Nb₃CuAu₂Zn₆ (Cmmm) ([010] axis strained uniaxially by -2.4%) was studied in r2SCAN, where its volume equals 15 Å^3/atom.